Mg₁₆TiAl₁₂ (I4̄3m, #217), element: Ti / r2SCAN, harmonic / root-mean-square displacement of Ti along one axis at 298 K by r2SCAN 0.135 Å